Calculated properties

crystal & system & method & bond length d(Si-F) [angstrom] & Si–oxo bond length [angstrom] \\
\hline
[SiO$_{2}$F$_{2}$]²⁻ dissolved in water & tetrahedral, S = 0 & B3LYP-D4/C-PCM with no outer waters & 1.671 & 1.581 \\